DFT results

r2SCAN on HSE06 geometries predicts that the carbon–carbon complex (C$_\text{Si}$–C$_\text{Si}$) in 3C-carborundum (F$\bar{4}$3m) (3C polytype, charge +1, spin 1/2, about Cs symmetry, nucleus: C with 1 C at 1.53 Å and 3 Si at 1.96 to 1.97 Å, 3.15 Å from the atom with the most spin, mean of 2 alike) (remark: in a test radical the isotropic part was over 25% off the all-electron value) has an isotropic ¹³C hyperfine coupling a of 8.79 MHz and an axial ¹³C hyperfine coupling b (A∥ = a + 2b) of 3.02 MHz.